DFT results

1. Mo atom inserted into amorphous ZrO$_{2}$, charge state 0, averaged over cells: DFT-r2SCAN (remark: a learned potential made the glass) Mo Bader charge, initial configuration of migration 1.03 e, M$_{tot}$ at the migration IS 0.7 μ_B, closest-atom distance from Mo at the starting site for migration 2.10 Å, E$_{strain}$(IS) of the amorphous host, migration 2.94 eV
2. pristine rhodium (111) substrate, Mo atom (bonded to O and 4 Cl, and to Rh of the surface) of intact adsorbed MoOCl4, adsorbed at an areal density of 1.01/nm²: r2SCAN on r2SCAN+rVV10 geometries (remark: at best metastable, as a reacted form is lower) Bader effective charge of molybdenum in the ground state 1.92 e, net Bader charge of the core-ionized molybdenum atom, core-hole charge included 1.56 e, core-hole-induced increase in the adsorbate's Bader electron count (overestimates CT) 1.07
3. TaB$_{2}$ (P6/mmm), vacancy-mediated molybdenum diffusion, on the Ta sublattice, in a pair with one Ta vacancy: DFT-r2SCAN net atomic charge of Mo from Bader analysis, lowest-energy state 0.95 e, Mo magnetic moment in the lowest-energy configuration 0 μ_B, ΔV$_{rel}$ (ground state) -5.5 Å3, minimum Mo-B distance in the ground state 2.40 Å, minimum Mo-Ta distance in the ground state 3.08 Å
4. NbB2 (P6/mmm), Mo migration by the interstitial mechanism: DFT-r2SCAN QTAIM (Bader) net atomic charge of Mo at the saddle point 0.19 e, m_Mo at the TS 0 μ_B, relaxation volume ΔV$_{rel}$ at the transition state 26.2 Å3, d$_{min}$(Mo-B) at the TS 2.07 Å, d$_{min}$(Mo-Nb) at the TS 2.17 Å
5. bare wurtzite ZnO(10$\bar{1}$0) surface, Mo atom (bonded to 2 O and 2 Cl, and to O of the surface) of intact adsorbed MoO2Cl2, adsorbed at an areal density of 0.75/nm²: r2SCAN on r2SCAN+rVV10 geometries (remark: partly dissociated, with a bond stretched by over 18%; at best metastable, as a reacted form is lower) Bader effective charge of molybdenum in the ground state 2.55 e
6. PtAl$_{2}$ (Fm$\bar{3}$m), substitutional molybdenum on the aluminum site (Mo$_{Al}$): DFT-r2SCAN Bader charge on Mo 0.83 e, local magnetic moment on Mo 0 μ_B, V$_{rel}$ 2.2 Å3, d$_{min}$(Mo-Pt) 2.56 Å, d$_{min}$(Mo-Al) 2.96 Å